GaMn₃N in P4/mmm was studied in MACE-MPA-0 (machine-learned potential) (remark: not the ground state), where its maximum phonon frequency at Γ (simulation cell) equals 574.3 cm⁻¹.
Within DFT (PBEsol), W₂InScN₆ in Pm ((100) in-plane biaxial strain of -2%) is found to have a softest optical mode frequency at q = 0 (negative if unstable) of 50.83 cm⁻¹.
V5Cr3 in R32 was studied in DFT (PBEsol), where its electronic density of states near the Fermi level (within about 0.4 eV) equals 1.196 states/eV per atom, its G_H equals 47.62 GPa, its modulus of elasticity (Hill average) equals 133.3 GPa, its maximum phonon frequency at Γ (simulation cell) equals 317.9 cm⁻¹, its mixing enthalpy (reference states: Cr and V, both in space group Pm3̄n) equals -3.612 meV per atom and its VRH Poisson's ratio equals 0.400.
Within DFT (PBEsol), Bi₂Te₂O₇ in C2/m (uniaxial [100] strain of -1%) is found to have a softest optical mode frequency at q = 0 (negative if unstable) of -74.77 cm⁻¹, a mean high-frequency relative permittivity of 5.436 and a polarization-averaged long-wavelength refractive index of 2.332.